Calculated properties

β-AuSe (space group C2/m) by HSE06 with spin-orbit coupling => inversion energy by HSE06 (negative if inverted) 1.22 eV, band gap by HSE06 with spin-orbit coupling 0.00 eV, topological band gap by HSE06 0.00 eV
HgSnAs2 (space group I-42d, tetragonal) by HSE06 with spin-orbit coupling => inversion energy by HSE06 (negative if inverted) -0.77 eV